Relaxed structures from a DFT study of these cases:
- interstitial H in NiSi2 (Fm-3m)
- a neutral Ni vacancy in NiSi2 (Fm-3m)
- H trapped at a vacancy of Ni in NiSi2 (Fm-3m)
- a neutral Si vacancy in NiSi2 (Fm-3m)
- H trapped at a vacancy of Si in NiSi2 (Fm-3m)
- H migration by the interstitial mechanism in NiSi2 (Fm-3m)

They can include metastable forms, forms that only their symmetry keeps from distorting, and reference structures, such as a clean host or a free molecule. Many lattices were held, and may come from another functional. Learned potentials proposed many of the starting structures, and made any amorphous part.

A supercell (1 H, 63 Ni and 128 Si atoms), relaxed in r2SCAN:
192
Lattice="0 10.7692 10.7692 10.7692 0 10.7692 10.7692 10.7692 0" pbc="T T T"
H 0.732 0.079 0.75
Si 4.025 4.026 1.34
Si 6.724 6.727 1.347
Si 9.449 9.481 1.296
Si 1.39 1.41 1.398
Ni 8.068 5.377 2.694
Ni 10.752 8.086 2.69
Ni 8.057 10.768 2.713
Ni 13.491 10.762 2.728
Si 1.332 4.027 4.032
Si 4.029 4.031 4.036
Si 6.721 4.033 4.037
Si 4.028 6.722 4.036
Si 6.721 6.725 4.037
Si 9.412 6.734 4.032
Si 6.719 9.417 4.037
Si 9.412 9.424 4.045
Si 12.108 9.428 4.047
Si 9.411 12.112 4.048
Si 12.105 12.101 4.046
Si 4.05 1.341 4.058
Ni 8.066 2.689 5.383
Ni 5.376 5.378 5.384
Ni 10.761 5.389 5.382
Ni 8.064 8.072 5.385
Ni 13.456 8.078 5.39
Ni 10.763 10.768 5.407
Ni 16.171 10.768 5.41
Ni 13.45 13.455 5.384
Si 4.029 4.034 6.729
Si 6.724 4.034 6.731
Si 9.414 4.035 6.73
Si 1.338 6.729 6.733
Si 4.029 6.726 6.729
Si 6.722 6.724 6.729
Si 9.413 6.729 6.73
Si 12.11 6.73 6.731
Si 4.033 9.416 6.724
Si 6.723 9.42 6.729
Si 9.411 9.418 6.728
Si 12.115 9.422 6.738
Si 14.807 9.423 6.736
Si 6.724 12.116 6.73
Si 9.414 12.119 6.731
Si 12.113 12.113 6.739
Si 14.804 12.113 6.732
Si 9.416 14.809 6.733
Si 12.108 14.805 6.73
Si 6.747 1.342 6.755
Ni 10.76 2.7 8.065
Ni 8.069 5.382 8.075
Ni 13.458 5.387 8.078
Ni 5.379 8.072 8.071
Ni 10.76 8.076 8.076
Ni 16.152 8.08 8.081
Ni 2.71 10.768 8.061
Ni 8.069 10.767 8.075
Ni 13.463 10.768 8.085
Ni 18.875 10.773 8.114
Ni 10.761 13.461 8.078
Ni 16.144 13.459 8.074
Ni 13.455 16.149 8.076
Ni 8.076 16.158 8.083
Si 6.721 4.038 9.42
Si 9.416 4.032 9.423
Si 12.104 4.038 9.417
Si 4.024 6.737 9.419
Si 6.723 6.73 9.42
Si 9.413 6.727 9.42
Si 12.111 6.731 9.422
Si 14.805 6.731 9.424
Si 4.039 9.424 9.419
Si 6.722 9.418 9.418
Si 9.418 9.423 9.424
Si 12.111 9.421 9.423
Si 14.811 9.423 9.431
Si 17.503 9.426 9.431
Si 4.041 12.112 9.418
Si 6.725 12.119 9.42
Si 9.417 12.114 9.423
Si 12.112 12.117 9.424
Si 14.81 12.116 9.428
Si 17.498 12.116 9.427
Si 6.727 14.809 9.423
Si 9.419 14.811 9.425
Si 12.11 14.808 9.422
Si 14.803 14.808 9.422
Si 9.421 17.509 9.429
Si 12.109 17.502 9.422
Si 9.508 1.294 9.517
Si 1.291 9.486 9.457
Ni 5.373 5.393 10.767
Ni 10.761 5.401 10.768
Ni 16.143 5.377 10.769
Ni 2.682 8.09 10.761
Ni 8.069 8.077 10.767
Ni 13.456 8.077 10.77
Ni 18.835 8.075 10.774
Ni 5.401 10.768 10.77
Ni 10.766 10.769 10.772
Ni 16.142 10.771 10.78
Ni 8.072 13.461 10.768
Ni 13.457 13.462 10.771
Ni 18.823 13.473 10.766
Ni 10.766 16.139 10.774
Si 9.409 4.038 12.111
Si 12.101 4.052 12.108
Si 6.724 6.731 12.117
Si 9.415 6.732 12.118
Si 12.11 6.734 12.117
Si 14.799 6.725 12.114
Si 4.042 9.429 12.116
Si 6.732 9.423 12.122
Si 9.417 9.421 12.117
Si 12.113 9.424 12.119
Si 14.804 9.421 12.118
Si 17.498 9.421 12.125
Si 4.04 12.102 12.112
Si 6.733 12.114 12.12
Si 9.418 12.117 12.119
Si 12.114 12.115 12.12
Si 14.804 12.118 12.12
Si 17.501 12.119 12.123
Si 20.192 12.068 12.066
Si 6.722 14.804 12.116
Si 9.416 14.807 12.117
Si 12.113 14.806 12.12
Si 14.802 14.812 12.116
Si 17.491 14.814 12.117
Si 9.413 17.5 12.116
Si 12.108 17.493 12.116
Si 14.797 17.51 12.114
Si 12.123 20.152 12.132
Ni 21.517 13.441 13.447
Ni 13.452 5.378 13.459
Ni 5.384 8.078 13.464
Ni 10.764 8.078 13.462
Ni 16.143 8.07 13.462
Ni 8.079 10.768 13.47
Ni 13.461 10.769 13.466
Ni 5.377 13.454 13.458
Ni 10.765 13.461 13.465
Ni 16.146 13.466 13.462
Ni 13.458 16.156 13.464
Ni 18.841 16.157 13.464
Si 9.417 6.732 14.811
Si 12.108 6.725 14.806
Si 6.729 9.424 14.815
Si 9.424 9.423 14.818
Si 12.111 9.421 14.811
Si 14.804 9.418 14.811
Si 6.725 12.112 14.811
Si 9.421 12.116 14.817
Si 12.114 12.117 14.811
Si 14.805 12.118 14.811
Si 17.49 12.12 14.809
Si 9.415 14.806 14.811
Si 12.11 14.812 14.809
Si 14.803 14.814 14.81
Si 17.494 14.811 14.808
Si 20.184 14.8 14.802
Si 12.107 17.508 14.805
Si 14.803 17.505 14.809
Si 17.498 17.503 14.812
Si 14.821 20.19 14.828
Ni 10.773 10.771 16.15
Ni 13.454 8.07 16.15
Ni 16.149 10.768 16.153
Ni 13.456 13.465 16.153
Ni 18.835 13.466 16.158
Ni 21.53 16.148 16.151
Ni 16.151 16.158 16.157
Ni 18.844 18.85 16.16
Si 9.424 9.427 17.512
Si 12.118 9.421 17.506
Si 9.42 12.115 17.506
Si 12.117 12.118 17.508
Si 14.805 12.12 17.495
Si 12.11 14.811 17.499
Si 14.802 14.81 17.5
Si 17.497 14.814 17.504
Si 14.805 17.503 17.504
Si 17.499 17.504 17.505
Si 20.191 17.505 17.505
Si 17.519 20.197 17.527
Ni 16.152 13.465 18.842
Ni 21.535 18.847 18.847
Si 12.063 12.065 20.201
Si 14.795 14.799 20.191
Si 17.497 17.503 20.197
Si 20.27 20.246 20.279
Ni 13.441 13.442 21.525

A supercell (1 H, 63 Ni and 128 Si atoms), relaxed in r2SCAN:
192
Lattice="0 10.7692 10.7692 10.7692 0 10.7692 10.7692 10.7692 0" pbc="T T T"
Si 0.084 0.075 0.071
H 2.42 1.611 1.089
Si 6.729 6.73 1.346
Si 4.052 4.063 1.354
Si 9.366 9.361 1.385
Ni 5.378 2.694 2.69
Ni 2.707 5.399 2.703
Ni 8.073 5.383 2.693
Ni 5.391 8.081 2.693
Ni 8.073 10.774 2.701
Si 1.359 4.043 4.048
Si 4.035 4.037 4.04
Si 6.726 4.039 4.039
Si 4.045 6.739 4.042
Si 6.733 6.734 4.04
Si 9.42 6.728 4.043
Si 6.735 9.427 4.04
Si 9.432 9.431 4.049
Si 9.442 12.125 4.046
Si 12.117 12.121 3.966
Si 4.033 1.351 4.054
Si 12.114 9.428 4.06
Ni 2.705 2.704 5.4
Ni 8.071 2.694 5.384
Ni 0.002 5.401 5.398
Ni 5.385 5.387 5.385
Ni 10.765 5.386 5.386
Ni 2.697 8.079 5.386
Ni 8.077 8.079 5.388
Ni 13.452 8.053 5.405
Ni 5.388 10.77 5.383
Ni 10.764 10.769 5.401
Ni 16.163 10.769 5.4
Ni 8.065 13.458 5.393
Si 6.726 1.348 6.73
Si 4.044 4.044 6.737
Si 6.731 4.041 6.733
Si 9.419 4.043 6.728
Si 1.351 6.729 6.728
Si 4.04 6.733 6.732
Si 6.732 6.733 6.732
Si 9.421 6.732 6.732
Si 12.109 6.719 6.744
Si 4.045 9.423 6.726
Si 6.731 9.424 6.731
Si 9.419 9.425 6.736
Si 12.113 9.421 6.732
Si 14.804 9.419 6.727
Si 6.728 12.115 6.731
Si 9.419 12.117 6.731
Si 12.12 12.119 6.698
Si 14.811 12.118 6.734
Si 9.424 14.808 6.723
Si 12.12 14.814 6.727
Ni 5.389 2.696 8.081
Ni 2.697 5.389 8.079
Ni 8.075 5.389 8.078
Ni 13.452 5.368 8.09
Ni 5.388 8.078 8.076
Ni 10.767 8.077 8.079
Ni 8.071 10.772 8.082
Ni 13.462 10.769 8.072
Ni 10.774 13.464 8.066
Si 9.359 1.385 9.359
Si 6.732 4.042 9.427
Si 9.428 4.051 9.429
Si 4.044 6.73 9.425
Si 6.73 6.733 9.424
Si 9.417 6.738 9.426
Si 12.113 6.73 9.425
Si 14.803 6.725 9.422
Si 1.388 9.354 9.36
Si 4.048 9.426 9.429
Si 6.724 9.428 9.428
Si 9.42 9.424 9.425
Si 12.116 9.422 9.423
Si 14.808 9.42 9.421
Si 17.485 9.414 9.415
Si 4.053 12.122 9.416
Si 6.725 12.122 9.423
Si 9.425 12.12 9.42
Si 12.115 12.117 9.414
Si 14.81 12.116 9.418
Si 17.496 12.114 9.422
Si 6.726 14.809 9.42
Si 9.424 14.809 9.418
Si 12.118 14.809 9.417
Si 14.811 14.811 9.422
Si 9.417 17.485 9.413
Si 12.115 17.495 9.419
Si 12.108 4.035 9.453
Ni 8.071 2.702 10.773
Ni 5.387 5.385 10.769
Ni 10.761 5.404 10.769
Ni 16.163 5.398 10.764
Ni 8.067 8.085 10.773
Ni 13.462 8.071 10.771
Ni 5.377 10.783 10.777
Ni 10.77 10.77 10.768
Ni 16.152 10.771 10.769
Ni 2.748 13.498 10.776
Ni 8.075 13.467 10.767
Ni 13.465 13.464 10.766
Ni 10.773 16.152 10.769
Ni 13.475 18.831 10.773
Si 9.437 4.047 12.124
Si 12.104 3.994 12.131
Si 6.727 6.731 12.117
Si 9.415 6.733 12.118
Si 12.119 6.703 12.121
Si 14.813 6.733 12.117
Si 4.036 9.43 12.128
Si 6.719 9.426 12.121
Si 9.423 9.422 12.119
Si 12.115 9.416 12.116
Si 14.81 9.42 12.115
Si 17.498 9.424 12.112
Si 6.735 12.12 12.12
Si 9.42 12.115 12.116
Si 12.118 12.116 12.114
Si 14.811 12.116 12.115
Si 17.512 12.114 12.114
Si 6.724 14.812 12.113
Si 9.421 14.811 12.115
Si 12.116 14.809 12.116
Si 14.812 14.809 12.116
Si 17.502 14.81 12.113
Si 9.419 17.491 12.113
Si 12.116 17.504 12.117
Si 14.81 17.494 12.116
Si 4.037 12.087 12.16
Si 20.224 12.204 12.201
Si 12.199 20.201 12.208
Ni 10.771 8.067 13.463
Ni 8.073 10.766 13.468
Ni 13.464 10.766 13.463
Ni 10.767 13.464 13.464
Ni 16.158 13.46 13.46
Ni 21.499 13.553 13.547
Ni 13.461 16.151 13.464
Ni 18.834 16.159 13.46
Ni 10.77 18.829 13.474
Ni 16.153 18.837 13.46
Ni 13.541 21.475 13.569
Si 9.421 6.724 14.807
Si 12.12 6.728 14.812
Si 6.721 9.421 14.809
Si 9.421 9.418 14.808
Si 12.116 9.417 14.808
Si 14.812 9.422 14.809
Si 6.721 12.115 14.81
Si 9.418 12.116 14.809
Si 12.115 12.115 14.807
Si 14.811 12.115 14.807
Si 17.504 12.115 14.809
Si 9.42 14.809 14.81
Si 12.113 14.81 14.812
Si 14.806 14.802 14.805
Si 17.502 14.806 14.808
Si 20.173 14.838 14.839
Si 12.112 17.496 14.814
Si 14.802 17.5 14.811
Si 17.492 17.494 14.804
Si 14.834 20.158 14.854
Ni 10.769 10.768 16.149
Ni 16.147 16.15 16.15
Ni 18.834 18.835 16.141
Ni 13.461 13.46 16.153
Si 9.414 9.415 17.485
Si 12.114 9.419 17.491
Si 9.415 12.112 17.489
Si 12.114 12.113 17.498
Si 14.812 12.114 17.494
Si 12.111 14.809 17.497
Si 14.802 14.806 17.502
Si 17.491 14.804 17.497
Si 14.798 17.481 17.508
Si 17.494 17.494 17.495
Si 20.18 17.498 17.497
Si 17.496 20.179 17.498
Ni 13.476 10.768 18.828
Ni 10.765 13.473 18.825
Ni 16.153 13.462 18.839
Ni 18.838 16.141 18.834
Ni 16.139 18.835 18.835
Ni 21.525 18.823 18.82
Ni 18.822 21.523 18.823
Si 12.186 12.195 20.174
Si 14.824 14.816 20.196
Si 17.497 17.497 20.179
Si 20.186 20.184 20.181
Ni 18.826 18.823 21.523

A supercell (1 H, 64 Ni and 127 Si atoms), relaxed in r2SCAN:
192
Lattice="0 10.7692 10.7692 10.7692 0 10.7692 10.7692 10.7692 0" pbc="T T T"
H 0.315 1.078 1.082
Si 4.024 4.026 1.338
Si 6.731 6.731 1.346
Si 9.42 9.411 1.341
Ni 5.375 2.691 2.691
Ni 2.696 5.385 2.693
Ni 8.072 5.383 2.692
Ni 5.389 8.08 2.692
Ni 10.763 8.075 2.693
Ni 8.092 10.775 2.682
Si 12.118 12.118 3.947
Si 4.025 1.339 4.026
Si 1.347 4.039 4.039
Si 4.03 4.031 4.031
Si 6.723 4.034 4.034
Si 4.038 6.73 4.035
Si 6.73 6.731 4.039
Si 9.422 6.729 4.036
Si 6.739 9.427 4.033
Si 9.432 9.43 4.035
Si 12.114 9.434 4.032
Si 9.44 12.123 4.039
Ni 2.696 2.693 5.385
Ni 8.072 2.692 5.383
Ni 0.005 5.407 5.407
Ni 5.383 5.383 5.383
Ni 10.766 5.385 5.384
Ni 2.695 8.076 5.385
Ni 8.079 8.078 5.382
Ni 13.456 8.068 5.391
Ni 5.391 10.769 5.381
Ni 10.765 10.768 5.388
Ni 16.161 10.769 5.395
Ni 8.072 13.46 5.392
Si 6.731 1.346 6.731
Si 4.038 4.036 6.73
Si 6.73 4.039 6.731
Si 9.422 4.036 6.729
Si 1.349 6.744 6.744
Si 4.04 6.731 6.731
Si 6.731 6.73 6.73
Si 9.422 6.731 6.731
Si 12.111 6.73 6.73
Si 4.04 9.424 6.73
Si 6.733 9.422 6.731
Si 9.423 9.425 6.73
Si 12.11 9.422 6.724
Si 14.804 9.421 6.724
Si 6.732 12.114 6.731
Si 9.423 12.113 6.73
Si 12.114 12.117 6.695
Si 14.808 12.117 6.727
Si 9.424 14.81 6.728
Si 12.12 14.809 6.728
Ni 5.39 2.692 8.08
Ni 10.763 2.694 8.075
Ni 2.695 5.385 8.077
Ni 8.079 5.383 8.078
Ni 13.457 5.391 8.067
Ni 0.005 8.093 8.094
Ni 5.385 8.078 8.078
Ni 10.767 8.076 8.076
Ni 16.149 8.074 8.074
Ni 2.7 10.767 8.074
Ni 8.074 10.768 8.078
Ni 13.456 10.769 8.066
Ni 5.392 13.461 8.069
Ni 10.77 13.461 8.07
Si 9.421 1.342 9.412
Si 6.739 4.033 9.427
Si 9.431 4.036 9.43
Si 12.113 4.033 9.433
Si 4.041 6.73 9.424
Si 6.733 6.731 9.422
Si 9.423 6.73 9.424
Si 12.11 6.724 9.422
Si 14.805 6.725 9.421
Si 1.353 9.448 9.448
Si 4.035 9.43 9.429
Si 6.726 9.426 9.426
Si 9.421 9.422 9.422
Si 12.113 9.42 9.42
Si 14.802 9.421 9.421
Si 17.499 9.42 9.42
Si 4.032 12.12 9.433
Si 6.722 12.112 9.424
Si 9.419 12.116 9.421
Si 12.114 12.115 9.415
Si 14.805 12.113 9.418
Si 17.507 12.114 9.424
Si 6.725 14.809 9.422
Si 9.422 14.807 9.425
Si 12.114 14.81 9.42
Si 14.81 14.809 9.423
Si 9.424 17.503 9.422
Si 12.121 17.505 9.427
Ni 8.093 2.682 10.775
Ni 5.392 5.381 10.77
Ni 10.765 5.388 10.768
Ni 16.161 5.395 10.769
Ni 2.7 8.074 10.767
Ni 8.074 8.078 10.768
Ni 13.456 8.066 10.769
Ni 5.38 10.77 10.77
Ni 10.766 10.768 10.768
Ni 16.154 10.766 10.766
Ni 21.511 10.764 10.765
Ni 8.065 13.459 10.77
Ni 13.46 13.462 10.767
Ni 10.77 16.161 10.77
Si 12.118 3.947 12.118
Si 9.44 4.04 12.123
Si 6.732 6.731 12.114
Si 9.423 6.73 12.113
Si 12.114 6.695 12.117
Si 14.808 6.727 12.117
Si 4.032 9.433 12.12
Si 6.722 9.424 12.112
Si 9.419 9.421 12.116
Si 12.114 9.415 12.115
Si 14.805 9.418 12.113
Si 17.507 9.424 12.114
Si 3.928 12.114 12.113
Si 6.691 12.115 12.115
Si 9.411 12.115 12.115
Si 12.111 12.114 12.114
Si 14.807 12.115 12.115
Si 17.499 12.114 12.114
Si 6.719 14.806 12.117
Si 9.418 14.807 12.113
Si 12.113 14.813 12.115
Si 14.806 14.809 12.115
Si 17.512 14.805 12.116
Si 9.421 17.501 12.117
Si 12.115 17.529 12.115
Si 14.812 17.503 12.114
Si 12.133 20.254 12.123
Si 20.213 12.151 12.15
Ni 8.072 5.393 13.461
Ni 5.392 8.069 13.461
Ni 10.77 8.07 13.461
Ni 8.065 10.77 13.459
Ni 13.46 10.767 13.462
Ni 10.765 13.461 13.461
Ni 16.154 13.463 13.463
Ni 21.484 13.534 13.534
Ni 13.458 16.162 13.459
Ni 13.51 21.479 13.514
Si 9.424 6.728 14.811
Si 12.12 6.727 14.809
Si 6.725 9.422 14.809
Si 9.422 9.425 14.807
Si 12.114 9.42 14.81
Si 14.81 9.423 14.809
Si 6.719 12.117 14.805
Si 9.418 12.113 14.807
Si 12.113 12.115 14.813
Si 14.806 12.115 14.81
Si 17.511 12.115 14.805
Si 9.418 14.809 14.809
Si 12.114 14.808 14.808
Si 14.803 14.807 14.807
Si 17.505 14.808 14.808
Si 20.177 14.839 14.839
Si 12.11 17.506 14.807
Si 14.806 17.504 14.807
Si 17.5 17.5 14.809
Si 14.822 20.176 14.825
Ni 10.769 10.77 16.161
Ni 13.457 13.459 16.162
Ni 16.152 16.152 16.152
Ni 18.846 18.844 16.154
Si 9.424 9.422 17.503
Si 12.12 9.427 17.506
Si 9.421 12.118 17.501
Si 12.115 12.115 17.529
Si 14.812 12.114 17.503
Si 12.11 14.808 17.505
Si 14.806 14.808 17.504
Si 17.5 14.809 17.5
Si 14.805 17.499 17.498
Si 17.498 17.499 17.499
Si 20.197 17.514 17.514
Si 17.502 20.191 17.502
Ni 18.846 16.154 18.844
Ni 18.842 21.535 18.841
Si 14.822 14.826 20.175
Si 17.501 17.502 20.19
Si 20.186 20.198 20.199
Si 12.132 12.123 20.254
Ni 13.509 13.515 21.477
Ni 18.841 18.84 21.534
